| compound | space group | case | method | average volume per atom [A^3/atom] |
|---|---|---|---|---|
| Cd2Hg2S2TeSe | Pm, No. 6 | +1.6% axial strain in the [001] direction | Stillinger-Weber (force field) | 27.9 |